According to r2SCAN, YFe4Si2 in Pnnm has a μ_0M_s of 1.07 T and a spin polarisation P(E_F) of 24 %.
According to r2SCAN+rVV10, vivianite-type Mg3(PO4)2·8H2O has a distance to the convex hull of 0.0 meV atom⁻¹, a cohesive energy of 4.31 eV per atom and a crystal density of 2.33 g/cm³. Measurements on Mg3(PO4)2·8H2O (C2/m) find a density of 2.195 g/cm³ (bobierrite).
According to r2SCAN, MoNi8Ir2 in P-1, no. 2 has a 4d-projected local density of states at the Fermi level per eV per molybdenum atom of 0.87, a 3d-projected local density of states at the Fermi level per eV per nickel atom of 0.97 and a 5d-projected local density of states at the Fermi level per eV per iridium atom of 0.86.
At the r2SCAN level, Nb6Mo5Al in Immm, no. 71 shows a main component V_zz of the EFG tensor at Al of 0.21 ×10²¹ V/m², a (V_xx − V_yy)/V_zz at the Al site of 0.20, a magnitude of the Al quadrupole coupling constant of 0.748 MHz and a highest pure quadrupole resonance frequency of aluminum of 0.223 MHz.
According to r2SCAN, Mg2Pd3Ag in P-3m1, no. 164 has an E_f of -0.54 eV per atom.
At the r2SCAN+rVV10 level, NH4AsO2 in P21/c, no. 14 shows a N 2p orbital occupancy per atom of 4.3, an occupied N 2p band center relative to the valence band maximum of -7.57 eV, a H 1s orbital occupancy per atom of 0.5, an occupied H 1s band center relative to the valence band maximum of -7.75 eV, an As 4s orbital occupancy per atom of 1.3 and an occupied As 4s band center relative to the valence band maximum of -6.99 eV.
At the r2SCAN level, Mg2Ag3Ge in P63/mmc shows a L* of 86, a CIELAB a* (+ red, − green) of 1, a b* value of 0.00 and a C*_ab of 1.
At the r2SCAN level, Ba2Ag2In3 in C2/m, no. 12 shows an Im ε_inter at ħω = 0.5 eV of 49, an Im ε_inter at ħω = 0.75 eV of 33, an Im ε_inter at ħω = 1 eV of 35, an Im ε_inter at ħω = 1.25 eV of 30, an Im ε_inter at ħω = 1.5 eV of 24 and an Im ε_inter at ħω = 2 eV of 14.
According to r2SCAN, YHf2Zn9 in R-3m, no. 166 has a density of states at the Fermi level of 0.46 per eV per atom.
At the r2SCAN level, the 119Sn Mössbauer parameters of BaAu2Sn in R-3m, no. 166 shows a Sn isomer shift δ (vs. CaSnO3 or SnO2) of 1.93 mm/s, a Sn quadrupole splitting of 0.55 mm/s, a main component V_zz of the EFG tensor at Sn of -6.68 ×10²¹ V/m² and a (V_xx − V_yy)/V_zz at the Sn site of 0.00.
At the r2SCAN+rVV10 level, RbKSnSe3 in P-1, no. 2 shows a main component V_zz of the EFG tensor at Rb of -3.17 ×10²¹ V/m², a (V_xx − V_yy)/V_zz at the Rb site of 0.80, a magnitude of the Rb quadrupole coupling constant of 10.2 MHz, a highest pure quadrupole resonance frequency of rubidium of 5.63 MHz, a main component V_zz of the EFG tensor at K of 0.65 ×10²¹ V/m² and a (V_xx − V_yy)/V_zz at the K site of 0.48.
At the r2SCAN level, Sc2Ni6Al in P-3m1, no. 164 shows a cell volume per atom of 13.2 Å^3/atom.